- gas-phase abstraction SiH(N(CH3)2)3 + F → Si(N(CH3)2)3 + HF: r²SCAN-D4 on a saddle from the learned potential OrbMol-v2 (remark: not checked against measurements; DFT didn't confirm this saddle) doublet transition-state energy without ZPE, relative to the free reactants -7.9 kJ mol⁻¹
- diamond cubic silicon (space group Fd-3m), C_Si–Te_Si pair, N↑ − N↓ equivalent to 1 μB at q = +1 and 0 μB at q = 0: hybrid DFT (HSE06) (remark: from an extrapolated curve; such barriers missed their lab check, and real ones can be far lower) electron capture barrier Eb (classical, CCD, initial charge state q = +1) 0.72 eV